First-principles data

Cu substituting for Ni in PdNiGeSi (space group P21) (1 in 8) was studied in DFT-PBEsol, where its DOS within ~0.4 eV of E_F equals 0.346 states/eV per atom.